DFT results

At the r2SCAN level, a 2D form of Sb<sub>2</sub>STe<sub>2</sub> (remark: doubtful) shows an ionisation energy of 5.81 eV.
At the PBEsol level, a sheet of PbPS3 (+2% biaxial strain in its plane) shows an ionisation energy of 6.24 eV.
According to r²SCAN+rVV10, a sheet of PbSe has an ionisation energy of 4.52 eV.
At the PBEsol level, a sheet of MoSe2 (+0.75% biaxial strain in its plane) shows an ionisation energy of 5.39 eV.
According to PBE+D3, a 2D form of gallium(II) sulfide has an ionisation energy of 6.28 eV.
According to rSCAN, a freestanding sheet of VReS₄ (on the lattice of MoReS4) has an ionisation energy of 5.79 eV.
At the PBEsol level, a 2D form of ScSbTe<sub>3</sub> shows an ionisation energy of 5.28 eV.
At the r2SCAN level, a sheet of VS2 (remark: doubtful) shows an ionisation energy of 5.76 eV.
At the PBEsol level, a 2D form of Hf<sub>3</sub>Zr<sub>2</sub>S<sub>10</sub> (uniaxial strain of +1.5% parallel to the shortest primitive vector, no Poisson relaxation) shows an ionisation energy of 6.34 eV.
At the HSE06 level, a sheet of ZrTe2I2 shows an ionisation energy of 5.84 eV.
At the r2SCAN level, a 2D form of platinum ditelluride shows an ionisation energy of 4.95 eV.
According to PBEsol+D3(BJ), a sheet of GeS (remark: doubtful: it relaxed to a cell whose proportions differ from the given one's by over 8%) has an ionisation energy of 4.71 eV.
According to PW91, a two-dimensional crystal of ordered Cd₀.₅Mg₀.₅Cl₂ has an ionisation energy of 8.01 eV.
According to PBEsol+D3, a 2D form of antimony selenide (ε<sub>biax</sub> = +1% in plane) has an ionisation energy of 5.14 eV.
At the HSE06@PBE level, a 2D form of HfZr<sub>2</sub>S<sub>6</sub> (uniaxial ΔL/L<sub>0</sub> = +1.5% along the in-plane direction orthogonal to a shortest lattice vector) shows an ionisation energy of 6.91 eV.
According to PBE+SOC, a 2D form of MoSSe (ε<sub>biax</sub> = +1% in plane) (remark: doubtful) has an ionisation energy of 5.22 eV.